Simulation summary

According to PBE0, the C_{N}–Li_{Al} complex in w-AlN (remark: C_N–Li_Al(+4) can rearrange into a lower defect; C_N–Li_Al(+4) may not be converged; C_N–Li_Al(+3) can rearrange into a lower defect; C_N–Li_Al can rearrange into a lower defect) has a transition level (4+/3+) above E_v of 1.16 eV.

At the HSE06 level, Sb_{As} in Ca₆Sb₂AsP (P2₁/c, #14) shows a donor level (+/0) above E_v of 0.00 eV and a donor level (+/0) below E_c of 1.69 eV.

According to r²SCAN, Cl on O's site next to Ge on Zr's site in monoclinic ZrO2 (P21/c) has a transition level (+/-) above E_v of 3.09 eV.

According to r2SCAN+rVV10 with HSE06 band edges, F_{Te} in Ba₆Te₃SeS₂ (C2/m, #12) (at (x, y, z) = (0, 0.34, 0), Wyckoff 4g) has a donor level (+/0) above E_v of 2.31 eV and a donor level (+/0) below E_c of 0.04 eV.

At the r2SCAN+rVV10 with HSE06 band edges level, Hᵢ in ordered Mg₀.₂Cd₀.₈S (I4̄, #82) shows a transition level (+/-) above E_v of 2.07 eV and a transition level (+/-) below E_c of 0.51 eV.

At the HSE06 level, Hᵢ in Ag₂HgGeS₄ (Pc, #7) shows a donor level (+/0) above E_v of 1.52 eV and a donor level (+/0) below E_c of 0.01 eV.

At the r2SCAN with HSE06 band edges level, Al_{Ti} in PX-phase PbTiO₃ (remark: further charges may be stable) shows an acceptor level (0/-) above E_v of 0.84 eV and an acceptor level (0/-) below E_c of 2.67 eV.

According to r²SCAN, the B_{C}–Hᵢ complex in cubic diamond (C) has an acceptor level (0/-) above E_v of 3.52 eV and a double acceptor level (-/2-) above E_v of 4.41 eV.

At the r2SCAN+rVV10 with HSE06 band edges level, Mg_{Ga} in HgGa₄As₄Se (R3m, #160) (crystallographic site 3a located at 0, 0, 0.19) shows an acceptor level (0/-) above E_v of 0.02 eV and an acceptor level (0/-) below E_c of 0.96 eV.

According to r2SCAN with HSE06 band edges, Ti_{Ta} in zinc tantalum nitride (Zn₂TaN₃) (Cmc2₁, #36) has a transition level (3+/-) above E_v of 0.47 eV and a transition level (3+/-) below E_c of 3.02 eV.

According to r2SCAN+rVV10 with HSE06 band edges, O_{Si} in orthorhombic antiperovskite Sr₃SiO (remark: further charges may be stable) has a donor level (+/0) above E_v of 0.38 eV and a donor level (+/0) below E_c of 0.32 eV.

According to PBE0, Ta on Hf's site next to a vacancy of Zr in HfZrO4 (Pc) (an ordered alloy) (remark: Ta_Hf–v_Zr can rearrange into a lower defect) has a transition level (-/3-) above E_v of 2.19 eV and a transition level (3-/4-) above E_v of 5.66 eV.

At the DD-RSH-CAM level, Si_{Mg} in chalcopyrite MgSiAs₂ shows a double donor level (2+/+) above E_v of 1.10 eV, a double donor level (2+/+) below E_c of 0.82 eV, a donor level (+/0) above E_v of 1.36 eV and a donor level (+/0) below E_c of 0.56 eV.

According to r2SCAN+rVV10 with HSE06 band edges, V_{Ta} in TaTe₄I (P1̄, #2) (remark: further charges may be stable) has a transition level (3+/+) above E_v of 0.15 eV and a transition level (3+/+) below E_c of 0.53 eV.

At the HSE06 level, Cl_{O} in B1 SrO shows a donor level (+/0) above E_v of 4.77 eV and a donor level (+/0) below E_c of 0.02 eV.

At the r2SCAN with HSE06 band edges level, Zr on Sc's site in Y3ScO6 (R-3) (site 3b at 0 0 0.5) shows a triple acceptor level (2-/3-) above E_v of 6.12 eV and a triple acceptor level (2-/3-) below E_c of 0.10 eV.

According to r2SCAN with HSE06 band edges, V_{N} in SrSi₇N₁₀ (Pc, #7) (crystallographic site 2a located at 0.63, 0.13, 0.3) (remark: further charges may be stable) has a double acceptor level (-/2-) above E_v of 4.45 eV, a double acceptor level (-/2-) below E_c of 0.87 eV, a triple acceptor level (2-/3-) above E_v of 4.84 eV and a triple acceptor level (2-/3-) below E_c of 0.49 eV.

At the HSE06 level, S_{Zn} in ordered ZnSe₀.₂S₀.₈ (I4̄m2, #119) (Wyck. 4e, frac. coords [0, 0, 0.2]) shows a double donor level (2+/+) above E_v of 0.03 eV, a double donor level (2+/+) below E_c of 3.02 eV, a donor level (+/0) above E_v of 0.54 eV, a donor level (+/0) below E_c of 2.50 eV, an acceptor level (0/-) above E_v of 1.99 eV and an acceptor level (0/-) below E_c of 1.06 eV.

At the HSE06 level, V_{O} in ZrP₂O₇ (Pnnm, #58) (Wyckoff position 8h (0.2, 0.93, 0.27)) (remark: further charges may be stable; The perfect crystal gains by a distortion that a defect or a carrier set off in another calculation, so it is probably unstable at 0 K, and these numbers are for the undistorted form) shows a double donor level (2+/+) above E_v of 1.80 eV, a double donor level (2+/+) below E_c of 4.27 eV, a donor level (+/0) above E_v of 2.34 eV, a donor level (+/0) below E_c of 3.73 eV, an acceptor level (0/-) above E_v of 5.78 eV and an acceptor level (0/-) below E_c of 0.29 eV.

In the lab, GaP (F-43m) shows a defect level below the conduction band of 105 meV (for S, donor, P site, thermal ionization, extrapolated to infinite dilution, Hall effect vs temperature). In the lab, GaP (zincblende, F-43m) shows a defect level below the conduction band of 0.104 eV (for S, donor, P site). At the r2SCAN with HSE06 band edges level, S_{P} in zinc-blende GaP shows a donor level (+/0) above E_v of 2.26 eV and a donor level (+/0) below E_c of 0.01 eV.

At the DD-RSH-CAM level, Li_{Zn} in double perovskite La₂ZnTiO₆ shows a transition level (+/-) above E_v of 1.19 eV and a transition level (+/-) below E_c of 4.71 eV.

According to HSE06, v_{O} in ScVO₂(SeO₃)₂ (P2₁/c, #14) (Wyck. 4e, frac. coords [0.5, 0.57, 0.97]) has a double donor level (2+/+) above E_v of 1.56 eV, a double donor level (2+/+) below E_c of 2.40 eV, a donor level (+/0) above E_v of 2.40 eV, a donor level (+/0) below E_c of 1.56 eV, an acceptor level (0/-) above E_v of 2.78 eV and an acceptor level (0/-) below E_c of 1.18 eV.

At the DD-RSH-CAM level, Si on Li's site in NaLi3SiO4 (I41/a) (site 16f at 0.03 0.09 0.56) shows a transition level (3+/+) above E_v of 6.07 eV and a transition level (3+/+) below E_c of 3.16 eV.

According to HSE06, Zrᵢ in lanthanum zirconium oxide (La₄Zr₃O₁₂) (P1, #1) has a donor level (+/0) above E_v of 4.61 eV, a donor level (+/0) below E_c of 0.86 eV, an acceptor level (0/-) above E_v of 4.79 eV, an acceptor level (0/-) below E_c of 0.68 eV, a double acceptor level (-/2-) above E_v of 4.92 eV and a double acceptor level (-/2-) below E_c of 0.55 eV.